the Mn-Co-Pt compound Mn3Co4Pt (space group #115) was studied in PBEsol (remark: doubtful: a reported test of magnetic order or of stability may not show what is said of it), where its largest spin moment on one atom equals 2.860 μB.